First-principles data

In5GaAs2Sb4 [Cm] by HISS+SOC (remark: doubtful: the gap is so narrow that the bands may be inverted) -> electron effective mass 0.03 m_0
Ta3Ni2 [I4/mmm] by OFR2 -> calculated energy band gap 0.00 eV